Computed values

## Hf2SSe3 (P-1)
rVV10 results
remark: doubtful
electron band mass: 0.41 m₀

## Li₂CaSnTe₂Se₂ (Fmm2)
TM results
electron band mass: 1.28 m₀

## Pb₂SrS₃ (P-3m1)
GLLB-SC results
electron band mass: 0.30 m₀

## Pb5S4Te (P3m1)
TM results
electron band mass: 0.78 m₀